rev-vdW-DF2 predicts that an ordered monolayer of the carboxylic acid C7H6O2 (R-COOH → RCOO* + H*, R = phenyl, H* on a surface anion) on Al<sub>2</sub>O<sub>3</sub>(1-102) (α phase, clean surface) (2-molecule cell, 4.11 molecules/nm²) has an average number of bonds formed with the substrate of 2 per molecule and an average distance from the adsorbate's O to the surface Al atoms it is bonded to of 1.91 Å.